At the HSE06 level, an O atom (bonded to 2 Al at 1.85 to 1.98 Å and 2 Zn at 2.03 to 2.05 Å; 2.2 Å from the defect's centre; 0.3 Å into the amorphous Al2O3 from the interface) at an O vacancy (charge +2; 0.1 Å into the amorphous Al2O3 from the interface) in a stack of amorphous Al2O3 on an amorphous InGaZn4O7 substrate (remark: one small model of the interface; includes a wider rearrangement of the stack) shows a net charge on O from ground-state IAO population analysis of -1.07 e. According to CCSD(T)//ωB97X-D3(BJ), dissociative ionization of gaseous TiF4(OH2) by electron impact to give TiF4 + H2O⁺ + 2 e⁻ (remark: not checked against measurements; some of this molecule's thresholds have a large triples correction) has an Eth (thermochemical, 0 K) of 13.06 eV. At the rev-vdW-DF2//r2SCAN+rVV10 level, N2H4 on the bare (0001) facet of hexagonal La2O3 (adsorbed without dissociation, 0.83/nm²) shows an adsorbate binding energy Eb (more negative = stronger binding) of -0.78 eV. At the HSE06 level, a defect pair of Cl replacing C and vanadium replacing Si in 4H-carborundum (P6_3mc) (4H polytype, charge -1, spin 3/2, on the hexagonal site of C and the hexagonal site of Si, about Cs symmetry, nucleus: Cl with 2 Si at 2.19 to 2.20 Å and 1 V at 2.34 Å, part of the defect, 2.34 Å from the atom with the most spin) (remark: the sign means little, as η is near 1) shows an eQV_zz/h for ³⁵Cl of 20.5 MHz and an EFG asymmetry parameter η of 0.91. According to r2SCAN+rVV10, a substrate-free HfO2 film 8 cation layers thick, cut parallel to the (112) plane of the tetragonal P42/nmc crystal (Miller indices based on a 3.6 × 3.6 × 5.2 Å unit cell, replacement of 3 O with 2 N, 1 such per 36 Å² cell on each surface) (remark: not checked against measurements; it may have no barrier to the lower form; only metastable) has a percent change in the distance between cation planes 1 and 2 with respect to the bulk (counting inward from each surface and averaging the two) of -22.1 %, a percent change in the distance between cation planes 2 and 3 with respect to the bulk (counting inward from each surface and averaging the two) of 8.7 %, a percent change in the distance between cation planes 3 and 4 with respect to the bulk (counting inward from each surface and averaging the two) of -0.9 % and a percent change in the distance between cation planes 4 and 5 with respect to the bulk (counting inward from each surface and averaging the two) of 1.8 %. According to r2SCAN ΔSCF on r2SCAN+rVV10 geometries, a C atom (in C13H17HfO; bonded to 3 C and Hf; one of 2 alike) of reacted Hf(MeCp)2Me(OMe) (split into C13H17HfO (on Mo and O) and CH3 (on Mo)) on half-monolayer (2×1) phase of O in triply coordinated sites on Mo(110) (surface concentration Γ = 0.55 nm⁻²) (remark: not checked against measurements; other products may be lower) has a core-level C 1s binding-energy shift (relative to C bonded to 3 C and Hf in gaseous Hf(MeCp)2Me(OMe), after adding the adsorbate-free surface's work function) of 0.06 eV, an initial-state part of the C 1s shift (relative to C bonded to 3 C and Hf in gaseous Hf(MeCp)2Me(OMe), after adding the adsorbate-free surface's work function) of 1.70 eV and a final-state (screening) part of the C 1s shift (relative to C bonded to 3 C and Hf in gaseous Hf(MeCp)2Me(OMe), after adding the adsorbate-free surface's work function) of -1.64 eV. At the PBEsol level, monoclinic Hf0.5Zr0.5O2, space group P21/c, doped with holmium (12.5% of cation sites) and containing 3.12% compensating oxygen vacancies (0 GPa, Hf14Zr14Ho4O62 quasirandom supercell, single configuration) (remark: not checked against measurements) shows a min(apc, bpc, cpc) of 5.159 angstrom, an intermediate-length cell edge in the pseudocubic setting of 5.210 angstrom and a maximum pseudocubic lattice parameter of 5.311 angstrom. At the harmonic transition-state theory on rev-vdW-DF2 level, the reaction SiI2N(C(CH3)(NCH3))(CH3)* → SiIN(C(CH3)(NCH3))(CH3)* + I* on Co/Si-terminated CoSi2(110) (remark: this method missed its lab check on barriers) shows a log10(kf/s⁻¹) at 200 °C of 9.9, a log10(kf/s⁻¹) at 300 °C of 10.3, a log10(kf/s⁻¹) at 400 °C of 10.7 and a log10 of the site-normalized backward rate constant in s⁻¹ at unit coverages, 300 °C of 9.1.